As2 Cs2 Sn1 in Ibam | HSE06 | computed band gap Eg: 1.58 eV
C1 Hf3 Pt3 V2 in P6_3/mcm | r2SCAN | formation energy: -0.91 eV atom⁻¹